DFT results

[MACE-MPA-0 (machine-learned potential)] BaSrTiRuO6 (P4mm) (remark: doubtful: the cell and its end members may not have kept one structure): formation energy referenced to the P4/mmm phases of Sr2TiRuO6 and Ba2TiRuO6 = -2.680 meV per atom